Calculated properties

Calculations on Ir substituted for one Si atom in the top plane of the Si-terminated MnP-type RhSi(011) surface (lattice parameters b < a < c) with RPBE on rescaled rev-vdW-DF2 geometries (remark: the same calculation in rev-vdW-DF2 missed its lab check on pure metals) yield a formation energy of substitutional Ir on the Si site (referenced to the elemental solids) of 2.79 eV and a segregation energy relative to the equivalent site 4.2 Å below the surface (negative if this site is favored) of -0.80 eV.